Simulation summary

| formula | symmetry | case | functional | result |
|---|---|---|---|---|
| tetragonal calcium palladium arsenide (CaPd2As2) | No. 139 | - | r²SCAN | calcium phonon band centre 139 1/cm; palladium phonon band centre 91 1/cm; arsenic phonon band centre 160 1/cm |
| Y2MgS4 | Cmc21 | - | r²SCAN | highest longitudinal piezoelectric constant e 0.18 C/m2; maximum d_33 over all directions 1.3 pC/N; maximum piezoelectric strain constant in shear 3.1 pC/N; magnitude of the hydrostatic piezoelectric strain constant 2.0 pC/N; maximum longitudinal piezoelectric voltage coefficient 8.6 mV m/N; maximum k_t² 0.2 % |
| rhombohedral LaAl3(BO3)4 | No. 155 | holes | r2SCAN + SOC | Seebeck coefficient (1e+18 cm⁻³ doping, 600 K) 703 μV K⁻¹; Seebeck coefficient (1e+19 cm⁻³ doping, 600 K) 505 μV K⁻¹; Seebeck coefficient (1e+20 cm⁻³ doping, 600 K) 310 μV K⁻¹; Seebeck coefficient (1e+21 cm⁻³ doping, 600 K) 132 μV K⁻¹ |
| hexagonal strontium nickel copper antimonide (Sr2NiCuSb2) | No. 187 | - | r²SCAN | (1/ρ)(dρ/dT) at 300 K 0.35 % per K; ρ(77 K) 4.3 micro-ohm cm; 300 K resistivity of a 8 nm line along the most conductive of the three axes 29 micro-ohm cm; current-weighted carrier mean free path ℓ (300 K) 11 nm; Drude scattering time τ at 300 K 21 fs; electron thermal conductivity k_e at 300 K (WF law) 30 W/(m·K) |
| rhombohedral yttrium silver bismuth sulfide (Y4AgBiS8) | No. 160 | holes | r2SCAN + SOC | Seebeck coefficient (1e+18 cm⁻³ doping, 900 K) 693 μV K⁻¹; Seebeck coefficient (1e+19 cm⁻³ doping, 900 K) 494 μV K⁻¹; Seebeck coefficient (1e+20 cm⁻³ doping, 900 K) 297 μV K⁻¹; Seebeck coefficient (1e+21 cm⁻³ doping, 900 K) 108 μV K⁻¹ |
| orthorhombic Zr4ON3 | No. 65 | - | r²SCAN | √⟨u_a²⟩ of Zr at 298 K 0.057 Å; √⟨u_b²⟩ of Zr at 298 K 0.057 Å; u_rms of Zr along c at 298 K 0.060 Å; √⟨u_a²⟩ of O at 298 K 0.071 Å; √⟨u_b²⟩ of O at 298 K 0.073 Å; u_rms of O along c at 298 K 0.078 Å |
| orthorhombic NbSbO4 | No. 52 | electrons | HSE06 + SOC | peak τ-scaled power factor σS²/τ at 300 K 10 ×10¹⁰ W/(m K² s); peak τ-scaled power factor σS²/τ at 600 K 25 ×10¹⁰ W/(m K² s); peak τ-scaled power factor σS²/τ at 900 K 38 ×10¹⁰ W/(m K² s) |
| triclinic potassium lead oxide (K4PbO4) | No. 2 | - | r²SCAN | frequency of the strongest IR mode 497 1/cm; highest infrared intensity among the vibrational modes 502 km/mol; total integrated IR intensity 3028 km/mol; highest polar longitudinal optical phonon frequency 582 1/cm |